monoclinic HfO2 (space group P21/c), Nb on Hf's site next to a vacancy of O, charge +2, spin 1/2, on the O site with 3 Hf at a mean 2.08 Å, about C1 symmetry, nucleus: O with 3 Hf at 2.17 to 2.24 Å and 1 Nb at 2.18 Å, 2.18 Å from the atom with the most spin by HSE06 hybrid DFT -> net p spin on the atom (in its PAW sphere) 0.007 electrons
GaN, defect pair of Li substituting for Ga and interstitial H, charge +1, spin 1, about Cs symmetry, nucleus: N with 4 Ga at 1.94 to 1.96 Å, 3.0 Å from the atom with the most spin, mean of 2 alike by HSE06 hybrid DFT -> net p spin on the atom (in its PAW sphere) 0.045 electrons
beta-Si3N4, Bi substituting for Si, charge 0, spin 1/2, about Cs symmetry, nucleus: N with 2 Si at 1.67 to 1.69 Å and 1 Bi at 2.11 Å, with the most spin, mean of 2 alike by HSE06 hybrid DFT (remark: this charge is never the stable one) -> net p spin on the atom (in its PAW sphere) 0.160 electrons
AlN, defect pair of Ca substituting for Al and interstitial H, charge +1, spin 1/2, about C1 symmetry, nucleus: N with 4 Al at 1.85 to 1.90 Å, 2.82 Å from the atom with the most spin by HSE06 hybrid DFT -> net p spin on the atom (in its PAW sphere) 0.042 electrons
θ-Al2O3, defect pair of interstitial H and interstitial H, charge +1, spin 1/2, about C1 symmetry, nucleus: O with 3 Al at 1.74 to 1.83 Å, 2.46 Å from the atom with the most spin by HSE06 hybrid DFT (remark: this charge is never the stable one) -> net p spin on the atom (in its PAW sphere) 0.032 electrons
β-Ga2O3 (space group C2/m), defect pair of Be substituting for Ga and a Ga vacancy defect, charge -1, spin 1/2, on the Ga site with 4 O at a mean 1.84 Å and the Ga site with 6 O at a mean 2.00 Å, about C1 symmetry, nucleus: O with 1 O at 1.30 Å and 1 Ga at 2.20 Å, with the most spin by HSE06 hybrid DFT (remark: this charge is never the stable one; the ground state is unsure) -> net p spin on the atom (in its PAW sphere) 0.425 electrons
monoclinic ZrO2, defect pair of Ge substituting for Zr and an O self-interstitial, charge +1, spin 1/2, about C1 symmetry, nucleus: O with 1 O at 1.32 Å, 1 Ge at 1.97 Å and 2 Zr at 2.56 to 2.83 Å, part of the defect, 1.32 Å from the atom with the most spin by HSE06 hybrid DFT -> net p spin on the atom (in its PAW sphere) 0.385 electrons
α-quartz GeO2, germanium–oxygen divacancy, charge +1, spin 1/2, about C1 symmetry, nucleus: O with 2 Ge at 1.74 to 1.75 Å, 2.87 Å from the atom with the most spin by HSE06 hybrid DFT -> net p spin on the atom (in its PAW sphere) 0.011 electrons
cubic Y2O3, defect pair of Hf substituting for Y and an Y vacancy defect, charge -1, spin 1/2, on the Y site with 6 O at a mean 2.28 Å and the Y site with 6 O at a mean 2.28 Å, about C1 symmetry, nucleus: O with 3 Y at 2.14 to 2.21 Å, 3.18 Å from the atom with the most spin by HSE06 hybrid DFT (remark: this charge is never the stable one) -> net p spin on the atom (in its PAW sphere) 0.021 electrons
ordered Hf0.5Zr0.5O2 (space group Pc), defect pair of C substituting for O and Si substituting for Hf, polar orthorhombic phase, Hf and Zr in alternate (001) planes, charge -1, spin 1/2, on the O site with 2 Hf and 2 Zr at a mean 2.19 Å, about C1 symmetry, nucleus: O with 2 Zr at 2.12 to 2.26 Å and 2 Hf at 2.15 to 2.29 Å, 2.79 Å from the atom with the most spin by HSE06 hybrid DFT (remark: this charge is never the stable one) -> net p spin on the atom (in its PAW sphere) 0.016 electrons
MgO, defect pair of B substituting for Mg and Na substituting for Mg, charge -1, spin 1/2, about Cs symmetry, nucleus: O with 1 B at 1.57 Å and 5 Mg at 2.08 to 2.32 Å, 1.57 Å from the atom with the most spin by HSE06 hybrid DFT -> net p spin on the atom (in its PAW sphere) 0.018 electrons
BN (space group F-43m), Zn on B's site, charge +1, spin 1, about C3v symmetry, nucleus: N with 4 B at 1.56 to 1.57 Å, 2.39 Å from the atom with the most spin, mean of 6 alike by HSE06 hybrid DFT -> net p spin on the atom (in its PAW sphere) 0.043 electrons
hexagonal La2O3, defect pair of Ge substituting for La and Si substituting for La, charge +1, spin 1/2, about C1 symmetry, nucleus: O with 1 Ge at 1.87 Å and 5 La at 2.76 to 3.01 Å, 1.87 Å from the atom with the most spin by HSE06 hybrid DFT (remark: this charge is never the stable one) -> net p spin on the atom (in its PAW sphere) 0.111 electrons
HfSiO4 (space group I41/amd), defect pair of La substituting for Hf and an O vacancy defect, charge +2, spin 1/2, about C1 symmetry, nucleus: O with 1 Si at 1.65 Å and 2 Hf at 2.16 to 2.28 Å, 2.28 Å from the atom with the most spin by HSE06 hybrid DFT (remark: the defect's images may have set the spin's place) -> net p spin on the atom (in its PAW sphere) 0.262 electrons